Calculated properties

At the PBEsol level, tetragonal SnSi₅ (I-4m2, #119) shows a lowest optical phonon at the zone centre (negative if imaginary) of 79.79 cm⁻¹.